Computed values

formula & space group & system & theory & remark & result & experimental value \\
\hline
LuAgSSe & R-3m, no. 166 & ε$_{biax}$ = +1.5% in the (11-20) plane & r2SCAN & - & c 33.85 angstrom; calculated density 7.213 g/cm3; mean distance to the closest neighbouring atom 2.687 angstrom; shortest bond length from Se to its first coordination sphere 2.759 angstrom; distance from Se to its farthest first-shell neighbor 3.152 angstrom; lattice strain Δd/d$_{0}$ of the (11-20) planes -2.060 % & - \\
magnesium zinc indium oxide MgZn$_{2}$In$_{2}$O$_{6}$ & R3m, no. 160 & ε$_{biax}$ = +2% in the (11-20) plane & r2SCAN & - & c 42.38 angstrom; calculated density 5.593 g/cm3; mean distance to the closest neighbouring atom 2.011 angstrom; shortest bond length from O to its first coordination sphere 1.953 angstrom; distance from O to its farthest first-shell neighbor 2.265 angstrom; lattice strain Δd/d$_{0}$ of the (11-20) planes -1.960 % & - \\
CsCO$_{3}$ & R-3c, no. 167 & - & r2SCAN & doubtful & c 22.88 angstrom & - \\
BeMgZn2S4 & P-42m & -1.5% biaxial strain in the (100) plane & r2SCAN & - & c 5.182 angstrom; calculated density 3.256 g/cm3; mean distance to the closest neighbouring atom 2.221 angstrom; shortest bond length from S to its first coordination sphere 2.142 angstrom; distance from S to its farthest first-shell neighbor 2.399 angstrom; lattice strain Δd/d$_{0}$ of the (100) planes 1.639 % & - \\
AuZnIn$_{2}$ intermetallic & P6$_{3}$/mmc, no. 194 & - & r2SCAN & doubtful & c 10.59 angstrom & - \\
Ta$_{3}$In intermetallic & P4/mmm, no. 123 & ε$_{biax}$ = +1.2% in the (100) plane & r2SCAN & - & c 6.435 angstrom; calculated density 14.42 g/cm3; mean distance to the closest neighbouring atom 2.875 angstrom; shortest bond length from Ta to its first coordination sphere 2.838 angstrom; distance from Ta to its farthest first-shell neighbor 3.472 angstrom; lattice strain Δd/d$_{0}$ of the (100) planes -1.221 % & - \\
Hf$_{3}$Fe$_{2}$Ni intermetallic & P4/mmm, no. 123 & uniaxial [100] strain of +2% & r2SCAN & - & c 9.480 angstrom; calculated density 12.56 g/cm3; mean distance to the closest neighbouring atom 2.719 angstrom; shortest bond length from Fe to its first coordination sphere 2.715 angstrom; distance from Fe to its farthest first-shell neighbor 2.719 angstrom; average Poisson strain -0.539 % & - \\
TiNiSi4 & R-3m & +1.5% uniaxial strain along [11-20] & r2SCAN & - & c 22.65 angstrom; calculated density 4.121 g/cm3; mean distance to the closest neighbouring atom 2.352 angstrom; shortest bond length from Si to its first coordination sphere 2.270 angstrom; distance from Si to its farthest first-shell neighbor 2.985 angstrom; average Poisson strain -0.435 % & - \\
SnSiO$_{4}$ & I-4, no. 82 & uniaxial [100] strain of -2.4% & HSE06 & - & c 7.929 angstrom; calculated density 3.229 g/cm3; mean distance to the closest neighbouring atom 1.671 angstrom; shortest bond length from O to its first coordination sphere 1.620 angstrom; distance from O to its farthest first-shell neighbor 1.622 angstrom; average Poisson strain 0.189 % & - \\
BaPd$_{2}$Ga intermetallic & R-3m, no. 166 & - & r2SCAN & doubtful: two programs disagree under PBEsol & c 16.77 angstrom & - \\
Cd$_{2}$SnSiP$_{4}$ & I-4, no. 82 & ε$_{biax}$ = +1.2% in the (110) plane & r2SCAN & - & c 11.19 angstrom; calculated density 4.343 g/cm3; mean distance to the closest neighbouring atom 2.378 angstrom; shortest bond length from Sn to its first coordination sphere 2.527 angstrom; distance from Sn to its farthest first-shell neighbor 2.537 angstrom; lattice strain Δd/d$_{0}$ of the (110) planes -0.837 % & - \\
w-boron arsenide & - & ε$_{biax}$ = +0.5% in the (10-10) plane & r2SCAN & - & c 5.606 angstrom; calculated density 5.151 g/cm3; mean distance to the closest neighbouring atom 2.069 angstrom; shortest bond length from B to its first coordination sphere 2.069 angstrom; distance from B to its farthest first-shell neighbor 2.097 angstrom; lattice strain Δd/d$_{0}$ of the (10-10) planes -0.108 % & unstrained BAs (zincblende, F-43m): density = 5.22 g/cm³ (300 K) \\
TiCoGe & P-62m & -3.6% uniaxial strain along [11-20] & r2SCAN & - & c 3.754 angstrom; calculated density 7.446 g/cm3; mean distance to the closest neighbouring atom 2.426 angstrom; shortest bond length from Co to its first coordination sphere 2.332 angstrom; distance from Co to its farthest first-shell neighbor 3.003 angstrom; average Poisson strain 1.138 % & unstrained TiCoGe (Fe2P type, hexagonal, P-62m): a = 6.222, c = 3.727 Å (X-ray diffraction) \\
Pt2 Rh1 Sc1 & P4/mmm & +1% strain applied along the [100] axis & r2SCAN & - & c 3.984 angstrom; calculated density 14.46 g/cm3; mean distance to the closest neighbouring atom 2.785 angstrom; shortest bond length from Pt to its first coordination sphere 2.785 angstrom; distance from Pt to its farthest first-shell neighbor 2.810 angstrom; average Poisson strain -0.328 % & - \\
iron(II) sulfide & P4/nmm, no. 129 & uniaxial [100] strain of -1% & r2SCAN+D3(BJ) & - & c 4.989 angstrom; calculated density 4.651 g/cm3; mean distance to the closest neighbouring atom 2.139 angstrom; shortest bond length from Fe to its first coordination sphere 2.139 angstrom; distance from Fe to its farthest first-shell neighbor 2.147 angstrom; average Poisson strain 0.425 % & unstrained FeS (mackinawite, P4/nmm): a = 3.675, c = 5.03 Å (sulfur-deficient FeS1-x, x 0.04-0.07), density = 4.3 g/cm³ (natural mineral, minor Ni, calculated from X-ray cell) \\
cadmium tin antimonide CdSnSb$_{2}$ & I-42d, no. 122 & ε$_{biax}$ = -2.4% in the (100) plane & r2SCAN & - & c 12.66 angstrom; calculated density 5.761 g/cm3; mean distance to the closest neighbouring atom 2.810 angstrom; shortest bond length from Cd to its first coordination sphere 2.809 angstrom; distance from Cd to its farthest first-shell neighbor 2.809 angstrom; lattice strain Δd/d$_{0}$ of the (100) planes 2.648 % & - \\
CaIn2SnO6 & R3 & +1.5% biaxial strain in the (10-10) plane & r2SCAN & - & c 14.96 angstrom; calculated density 6.078 g/cm3; mean distance to the closest neighbouring atom 2.117 angstrom; shortest bond length from In to its first coordination sphere 2.112 angstrom; distance from In to its farthest first-shell neighbor 2.312 angstrom; lattice strain Δd/d$_{0}$ of the (10-10) planes -1.310 % & - \\
BaZn$_{2}$Ni intermetallic & R3m, no. 160 & - & r2SCAN & doubtful: two programs disagree under PBEsol & c 16.87 angstrom & - \\
ScAlN2 & R-3m & -2.4% uniaxial strain along [11-20] & r2SCAN & - & c 14.82 angstrom; calculated density 4.270 g/cm3; mean distance to the closest neighbouring atom 2.085 angstrom; shortest bond length from Al to its first coordination sphere 2.051 angstrom; distance from Al to its farthest first-shell neighbor 2.124 angstrom; average Poisson strain 0.545 % & - \\
AuSbO$_{4}$ & I-4, no. 82 & - & r2SCAN & doubtful: two programs disagree under PBEsol & c 4.714 angstrom; average Sb-site bond length (4 nearest neighbors) 1.907 angstrom & - \\
lithium silver chloride Li$_{2}$AgCl$_{3}$ & Immm, no. 71 & - & HSE06 & doubtful: two programs disagree under PBEsol & c 12.36 angstrom & - \\
LaZnPO & R-3m & -4.5% uniaxial strain along [11-20] & HSE06 & - & c 31.84 angstrom; calculated density 5.758 g/cm3; mean distance to the closest neighbouring atom 2.384 angstrom; shortest bond length from Zn to its first coordination sphere 2.392 angstrom; distance from Zn to its farthest first-shell neighbor 2.547 angstrom; average Poisson strain 1.230 % & - \\
AlBAs$_{2}$ & P-4m2, no. 115 & ε$_{biax}$ = -3% in the (100) plane & r2SCAN & - & c 10.44 angstrom; calculated density 4.513 g/cm3; mean distance to the closest neighbouring atom 2.202 angstrom; shortest bond length from As to its first coordination sphere 2.101 angstrom; distance from As to its farthest first-shell neighbor 2.378 angstrom; lattice strain Δd/d$_{0}$ of the (100) planes 1.669 % & - \\
MoGeO$_{2}$ & R-3m, no. 166 & uniaxial [11-20] strain of -2% & r2SCAN & - & c 20.77 angstrom; calculated density 7.151 g/cm3; mean distance to the closest neighbouring atom 2.104 angstrom; shortest bond length from O to its first coordination sphere 2.101 angstrom; distance from O to its farthest first-shell neighbor 2.112 angstrom; average Poisson strain 0.489 % & - \\
PtS & P42/mmc & -1% uniaxial strain along [100] & HSE06 & - & c 6.081 angstrom; calculated density 10.18 g/cm3; mean distance to the closest neighbouring atom 2.313 angstrom; shortest bond length from Pt to its first coordination sphere 2.312 angstrom; distance from Pt to its farthest first-shell neighbor 2.317 angstrom; average Poisson strain 0.210 % & unstrained PtS (cooperite, tetragonal, P42/mmc): density = 10.04 g/cm³; unstrained PtS (tetragonal, B17, P42/mmc): a = 3.469, c = 6.109 Å \\
Ti4Zn & I4/mmm & -1.2% biaxial strain in the (100) plane & r2SCAN & - & c 19.67 angstrom; calculated density 5.221 g/cm3; mean distance to the closest neighbouring atom 2.799 angstrom; shortest bond length from Zn to its first coordination sphere 2.765 angstrom; distance from Zn to its farthest first-shell neighbor 2.914 angstrom; lattice strain Δd/d$_{0}$ of the (100) planes 1.070 % & - \\
Be$_{2}$SSe & P-4m2, no. 115 & ε$_{biax}$ = +1% in the (100) plane & r2SCAN & - & c 5.068 angstrom; calculated density 3.336 g/cm3; mean distance to the closest neighbouring atom 2.163 angstrom; shortest bond length from Se to its first coordination sphere 2.219 angstrom; distance from Se to its farthest first-shell neighbor 2.231 angstrom; lattice strain Δd/d$_{0}$ of the (100) planes -0.439 % & - \\
Ba2Zn2AsSbF2 & P4mm & -1.5% uniaxial strain along [100] & r2SCAN & - & c 9.787 angstrom; calculated density 5.863 g/cm3; mean distance to the closest neighbouring atom 2.631 angstrom; shortest bond length from F to its first coordination sphere 2.624 angstrom; distance from F to its farthest first-shell neighbor 2.658 angstrom; average Poisson strain 0.423 % & - \\
KMgPCl$_{6}$ & P312, no. 149 & ε$_{biax}$ = +1.2% in the (10-10) plane & r2SCAN & - & c 7.036 angstrom; calculated density 2.047 g/cm3; mean distance to the closest neighbouring atom 2.502 angstrom; shortest bond length from P to its first coordination sphere 2.358 angstrom; distance from P to its farthest first-shell neighbor 2.511 angstrom; lattice strain Δd/d$_{0}$ of the (10-10) planes -0.981 % & - \\
Rb$_{2}$ZnGeSe$_{4}$ & I-42m, no. 121 & ε$_{biax}$ = -2% in the (100) plane & r2SCAN & - & c 6.490 angstrom; calculated density 4.688 g/cm3; mean distance to the closest neighbouring atom 2.609 angstrom; shortest bond length from Zn to its first coordination sphere 2.495 angstrom; distance from Zn to its farthest first-shell neighbor 2.495 angstrom; lattice strain Δd/d$_{0}$ of the (100) planes 1.158 % & - \\
hexagonal Sb$_{2}$Te & - & ε$_{biax}$ = +1.5% in the (10-10) plane & r2SCAN+D3(BJ) & - & c 18.03 angstrom; calculated density 6.364 g/cm3; mean distance to the closest neighbouring atom 2.972 angstrom; shortest bond length from Sb to its first coordination sphere 2.900 angstrom; distance from Sb to its farthest first-shell neighbor 3.176 angstrom; lattice strain Δd/d$_{0}$ of the (10-10) planes -1.192 % & unstrained Sb2Te (P-3m1): a = 4.25, c = 17.58 Å \\
dinickel germanide & P6$_{3}$/mmc, no. 194 & ε$_{biax}$ = -1% in the (11-20) plane & r2SCAN & - & c 4.981 angstrom; calculated density 9.231 g/cm3; mean distance to the closest neighbouring atom 2.355 angstrom; shortest bond length from Ge to its first coordination sphere 2.287 angstrom; distance from Ge to its farthest first-shell neighbor 2.636 angstrom; lattice strain Δd/d$_{0}$ of the (11-20) planes 1.068 % & unstrained Ni2Ge (NiAs type, P63/mmc): a = 3.95, c = 5.04 Å \\